{"formula": "bare Ru(0001) versus amorphous HfO2 with 6.7 OH per nm²", "case": "initial uptake of tetrakis(dimethylamido)hafnium after the inhibitor trimethoxy(propyl)silane (100 Pa; a full layer wherever it stays), precursor at 10 Pa", "xc": "transition-state theory on r2SCAN+rVV10 (no better than guessing on published processes)", "remark": "this method missed its lab check on sticking probabilities; first steps on ideal surfaces, not a film's selectivity; one patch of a glass that a learned potential made; the limits are for a further step that takes 1 s or no time; this approach missed its lab check on selectivity; uptake on Ru(0001) may be too high", "lower bound on the orders of magnitude by which uptake is faster on Ru(0001) than on HfO2 at 150 °C": -1.2, "orders of magnitude by which uptake on Ru(0001) is faster than on HfO2 at 150 °C, upper limit": 10.6}